Calculated properties

Crystal & Symmetry & Case & Method & Remark & Result \\
\hline
initially bare Si(111), with adatoms and rest atoms (2×2), after adsorbing 5.2 H per nm² & - & reaction H(g) → H(surface), 1.53 nm² cell & rev-vdW-DF2//r2SCAN+rVV10 & r2SCAN+rVV10 missed its lab check on metals; a rebuilt layer, which a real surface needn't reach & average reaction energy from zero to this coverage -3.26 eV \\
SiH3SiH2SiH2 adsorbed on Mo/Si-terminated tetragonal MoSi2(110) & - & - & r2SCAN+rVV10//rev-vdW-DF2 & the same calculation in rev-vdW-DF2 missed its lab check; a bond is so stretched that an adsorbate may be little more than its pieces & formation energy with SiH$_4$(g) and H$_2$(g) as reference states -3.16 eV \\
[111] asymmetric tilt GB, 8.9°, (0 1 $\bar{1}$)/(1 5 $\bar{6}$), in fcc Cu & - & - & r²SCAN & not checked against measurements; a lower structure may exist; may depend on the cell's size & E$_{GB}$ 0.53 J/m^2 \\
amorphous HfO2 with 6.7 OH per nm² & - & reaction Ru(tmm)(CO)3 → Ru(tmm)(CO)2* + CO (Ru(tmm)(CO)3 = tricarbonyl(trimethylenemethane)ruthenium) at a full inhibitor layer of 3-hexyne (bound by hexyne + H* → C6H11*; 2.5 per nm²), 1.19 nm² cell, gas at 10 Pa & transition-state theory on HSE06-D3(BJ)//r2SCAN+rVV10 & not checked against measurements; a higher saddle may lie on the way; from a constrained structure, not a true saddle; one patch of a glass that a learned potential made; with estimated vibrations & log k (base 10, k in s⁻¹) for the surface reaction from the adsorbed state at 250 °C -22.4 \\
amorphous InGaZnO4 of low density (4.75 g/cm³) & - & O atom (bonded to 1 In, 1 Ga and 2 Zn; 2.64 Å from the defect) at an O vacancy holding two H (charge 0; as two H on metals; the missing O was bonded to 2 In, 1 Ga and 1 Zn; nearest metals In at 2.0 Å, Ga at 2.3 Å, In at 2.5 Å, Zn at 2.5 Å and Zn at 3.4 Å) & HSE06 on r2SCAN geometries & such values missed their lab check; a learned potential made the glass & electric quadrupole coupling constant C_Q of the O-17 nucleus -2.73 MHz \\
the gas-phase reaction Al(N(CH3)2)I2 → Al(N(CH3)2)I + I & - & - & RPBE//PBE0-D3(BJ) & not checked against measurements & enthalpy of reaction at 298 K 295.1 kJ/mol \\
β-ZrF4(100) & - & reaction Zr* + 4 F* + 4 CF3COOH(g) → Zr vacancy + Zr(CF3COO)4(g) + 4 HF(g) at a top Zr atom (originally bonded to 6 F), 1.54 nm² cell & RPBE//r2SCAN+rVV10 & r2SCAN+rVV10 missed its lab check on which materials etch & energy of the overall reaction per atom removed 2.50 eV \\
cubic Y$_2$O$_3$ & No. 206 & N at an interstitial site (N$_\text{i}$) & r2SCAN with HSE06 band edges & a lower state may be missing & 0–0 transition energy for hole capture starting from charge state -1 2.93 eV; Franck–Condon relaxation energy on hole trapping by the -1 charge state 1.27 eV; average phonon energy for hole capture in charge state -1 68 meV; lower bound on the Huang–Rhys factor S for hole capture in charge state -1 18.6; classical nonradiative hole-trapping barrier (defect charge -1 before capture) 0.54 eV; 300 K emission peak width (FWHM) for capture of a VBM hole by the -1 charge state 0.74 eV \\
single Al adatom on uncoated GaN(10$\bar{1}$0) & - & - & transition-state theory on PBEsol with r2SCAN+rVV10's prefactor & the same calculation in r2SCAN+rVV10 missed its lab check on barriers & jump rate per path along the easiest diffusion direction at 25 °C 2.2e+07 s⁻¹; jump rate per path along the easiest diffusion direction at 100 °C 2.4e+08 s⁻¹; jump rate per path along the easiest diffusion direction at 250 °C 3.8e+09 s⁻¹; jump rate per path along the easiest diffusion direction at 400 °C 1.8e+10 s⁻¹ \\
adsorbed H atom on the bare (10$\bar{1}$0) surface of ruthenium & - & coverage of 1.09 nm⁻² & vdW-DF2 & - & shortest interfacial H-Ru bond, adsorbate H to substrate Ru 1.84 angstrom \\
isolated neutral B–Rh diatomic system & - & most stable electronic state found, E = 0 for the dissociated atoms & scalar-relativistic Hartree-Fock & not checked against measurements & interaction energy at a separation of 0.125 Å 10306.2 eV; interaction energy at a separation of 0.15 Å 7463.5 eV; interaction energy at a separation of 0.2 Å 4404.5 eV; interaction energy at a separation of 0.25 Å 2828.7 eV; interaction energy at a separation of 0.3 Å 1866.7 eV; interaction energy at a separation of 0.35 Å 1268.0 eV \\
low-quartz SiO$_2$ (0001) surface capped with F at 9.7 atoms per nm² & - & etch step (*O)2SiF2 + COF2(g) → (*O)SiF3 + *OCOF (COF2 breaking the Si-O back bond), cell area 1.44 nm² & HSE06-D3(BJ)//r2SCAN+rVV10 with a CCSD(T) cluster correction & r2SCAN+rVV10 missed its lab check on barriers & E$_{act}$ (adsorbed reactants → TS) 2.54 eV; saddle-point energy relative to the separated-reactant asymptote 2.32 eV; reverse barrier 1.68 eV; largest energy rise from any state to a later one on the reaction profile (overall barrier) 2.54 eV \\
clean Mo(110) surface & - & inhibitor layer of butylamine (bound by BuNH2 → C4H10N* + ½ H2), surface cell area 1.54 nm² & RPBE//r2SCAN+rVV10 & r2SCAN+rVV10 missed its lab check on layers' densities and losses & reaction energy per additional molecule on increasing the coverage from 3.9 to 4.6 nm⁻² -0.25 eV; reaction energy per additional molecule on increasing the coverage from 4.6 to 5.2 nm⁻² 0.71 eV; reaction energy per additional molecule on increasing the coverage from 5.2 to 5.9 nm⁻² 0.88 eV; reaction energy per additional molecule on increasing the coverage from 5.9 to 6.5 nm⁻² 2.66 eV \\
the gas-phase dissociation PH(NHMe)2 → PH(NHMe) + NHMe & - & - & B2GP-PLYP-D3(BJ)//ωB97X-D3(BJ) & not checked against measurements & BDE(0 K) 3.07 eV \\
H-terminated AlN(0001) & - & reaction CH3(g) + H* → CH4(g) (abstraction by a radical) at a surface Al atom, 0.75 ML H coverage, 1.00 nm² surface cell & r2SCAN+rVV10 & this method missed its lab check on barriers & barrier height referenced to the adsorbed state 0.45 eV; ΔE$_{TS}$ with reactants at infinite separation as reference -0.62 eV; barrier for the back reaction of the adsorbed products 0.93 eV; maximum uphill energy along the full pathway through desorption, from any state to any later one 0.59 eV \\
gaseous IrF2(OH) & - & name: difluoro(hydroxo)iridium & ωB97M-V without VV10//ωB97X-D3(BJ) & not checked against measurements & electronic contribution to the mean static polarizability 6.36 Å³ \\
isolated neutral Ni–Ru diatomic system & - & unrestricted formalism, lowest electronic state obtained & scalar-relativistic r2SCAN & - & S² expectation value at an internuclear distance of 0.7 Å 2.03; S² expectation value at an internuclear distance of 0.8 Å 2.07; S² expectation value at an internuclear distance of 0.9 Å 2.16; S² expectation value at an internuclear distance of 1 Å 2.24; S² expectation value at an internuclear distance of 1.1 Å 2.26; S² expectation value at an internuclear distance of 1.2 Å 2.20 \\
gaseous IrOF & - & name: fluorooxoiridium & ωB97M-V//ωB97X-D3(BJ) & - & multiplicity of the most stable spin state 1 \\
the reaction Ir(CH2CHCH2)3* + O* → Ir(CH2CHCH2)2(CH2CCH2)* + OH* on Ir(211) & - & - & RPBE//rev-vdW-DF2 & a much lower path may exist & E$_{act}$ vs. separately adsorbed reactants 2.88 eV \\
the gas-phase dissociative electron attachment e⁻ + SnCl2(NH3) → SnCl(NH3)⁻ (as loosely held pieces) + Cl & - & - & CCSD(T)//ωB97X-D3(BJ) & not checked against measurements & thermochemical threshold E$_{th}$(0 K) 3.20 eV \\
layered hexagonal Al$_{0.75}$Sc$_{0.25}$N co-doped with 2.08 cat% Zn and 2.08 cat% Si, held flat & - & zero pressure, one Al$_{34}$Sc$_{12}$SiZnN$_{48}$ SQS & GGA-PBEsol & not checked against measurements & total energy difference with respect to the wurtzite phase 84.5 meV per formula unit \\
pseudomorphic Ru overlayer on bare WC(0001)-W & - & - & GGA-PBEsol & the same calculation in r2SCAN+rVV10 missed its lab check on wetting & energy per atom to add ML 1, referenced to strain-free bulk metal (negative if wetting) -0.31 eV; energy per atom to add ML 2, referenced to strain-free bulk metal 0.65 eV; energy per atom to add ML 3, referenced to strain-free bulk metal 0.22 eV; excess surface energy of the monolayer-covered substrate over the bare substrate, bulk-metal reference -0.68 J/m^2; adsorption energy per atom of the first monolayer, free-atom reference (positive = exothermic) 8.08 eV \\
clean W(110) surface & - & (cyclopentadienyl)tris(dimethylamido)hafnium adsorbed on a full inhibitor layer of benzenethiol (bound by PhSH → C6H5* + S* + ½ H2; 2.0 per nm²), surface cell area 1.48 nm² & r2SCAN+rVV10 & not checked against measurements & energy change on adsorption of the intact molecule (negative if bound) -1.05 eV \\
V_O in a-In-Ga-Zn-O (In:Ga:Zn = 1:4:1) & - & 174-atom cell, configuration 5, Fermi energy at the conduction band edge, ½O$_2$ reference & HISS & a learned potential made the glass; not checked against measurements & lowest defect formation energy over all sites, charge state +2 3.53 eV; lowest defect formation energy over all sites, charge state 0 2.45 eV \\
one P atom filling a single Ni vacancy 1.4 Å beneath the Al-terminated (100) facet of NiAl & - & - & RPBE on rescaled rev-vdW-DF2 geometries & the same calculation in rev-vdW-DF2 missed its lab check on pure metals; the clean slab may be magnetic; metastable, as the impurity lies over 1 eV lower away from the site & substitution energy ΔE$_{sub}$ (P source: PH$_3$ gas minus 3/2 H$_2$, Ni sink: bulk ferromagnetic Ni) 1.84 eV \\
amorphous InGaZnO_x (In/Ga/Zn molar ratio 1/2/1) & - & Ga atom (bonded to 4 O; 2.23 Å from the defect) at interstitial H (charge -1; as H on metal; nearest metals In at 1.8 Å, Ga at 2.2 Å, Ga at 2.7 Å, Zn at 3.1 Å and In at 3.1 Å) & HSE06 on r2SCAN geometries & such values missed their lab check; a learned potential made the glass; usually not the lowest form at this charge & C_Q(⁷¹Ga) 18.1 MHz \\
isolated neutral As–Au diatomic system & - & in the lowest electronic state located & scalar-relativistic r2SCAN & - & HOMO energy at 0.35 Å -3.49 eV; HOMO energy at 0.4 Å -4.93 eV; HOMO energy at 0.45 Å -5.62 eV; HOMO energy at 0.5 Å -5.48 eV; HOMO energy at 0.6 Å -5.49 eV; HOMO energy at 0.7 Å -5.75 eV \\
gaseous Zr(SH)3 & - & name: tris(sulfanyl)zirconium & ωB97M-V without VV10//ωB97X-D3(BJ) & not checked against measurements & electronic contribution to the mean static polarizability 17.0 Å³ \\
reaction Co(acac)* → Co(CH3C(O)CHC(CH2)O)* + H* on Al/Co-terminated CoAl(110) & - & acac: acetylacetonate & rev-vdW-DF2 & this method missed its lab check; the program warned about an electronic state & intrinsic activation energy of the surface step, from the adsorbed reactant 0.85 eV \\
the aqueous cleavage of the Si-O bond of Si(SiH3)3-OH (a cluster model of silicon) by H3PO4 & - & 3 further explicit waters, etchant at 1 mol/L, direct path with no adduct & LC-ωPBE-D3(BJ)/SMD//B3LYP-D4 & this method missed its lab check; the change with temperature is unreliable & log10 of the Eyring rate constant per bond (s⁻¹) at 80 °C and 1 M etchant 3.3; log10 of the Eyring rate constant per bond (s⁻¹) at 160 °C and 1 M etchant 3.3 \\
6.25 cat.% Ce-doped tetragonal ZrO$_2$ (P42/nmc), dopants filling adjacent cation planes in turn normal to the polar-phase c axis & - & fully relaxed Zr$_{30}$Ce$_2$O$_{64}$ supercell & GGA-PBEsol & not checked against measurements & direction-averaged optical permittivity 5.74 \\
a single Ir adatom on bare α-Al2O3(0001) & - & - & r2SCAN+rVV10 & this method missed its lab check on metal adatoms & ΔE$_{ads}$ from the free atom (negative = exothermic) -2.207 eV \\